a free-standing (011) film of 8 cation layers cut from polar orthorhombic (Pca21) ZrO2, polar axis c, with 1 × (O replaced by 2 F) on each face per 38 Å² cell, faces named by its polarization as cut | one-shot HSE06 on r2SCAN+rVV10 orbitals and geometries (remark: not checked against measurements; the film left that phase as it relaxed, and what it became depends on the search; rough, as the bare film leaves this phase) | energy of the exchange reaction between the bare film and HF, evolving H2O, per O replaced by 2 F (negative if exothermic) -2.035 eV
a free-standing (011) film of 8 cation layers cut from polar orthorhombic (Pca21) HfO2, polar axis c, in-plane lattice relaxed, with areas as cut, with 1 × (OH⁻ added on the positive face and H⁺ added on the negative face) per 37 Å² cell | PBEsol on r2SCAN+rVV10 geometries (remark: not checked against measurements; rough, as the bare film leaves this phase) | reaction energy relative to the bare film per pair of charges added to the surfaces, with uptake of H2O (negative if favorable) 0.472 eV
freestanding Hf0.5Zr0.5O2 membrane with (001) faces and 6 cation layers, derived from the tetragonal P42/nmc polymorph, indexed on a 3.6 × 3.6 × 5.2 Å cell, Hf and Zr in alternate planes, with 4 H2O taken up on each face per 26 Å² cell | HSE06 on r2SCAN+rVV10 geometries (remark: the same calculation in r2SCAN+rVV10 missed its lab check; the film left that phase as it relaxed, and what it became depends on the search) | adsorption energy per H2O relative to the bare film (negative if favorable) -0.865 eV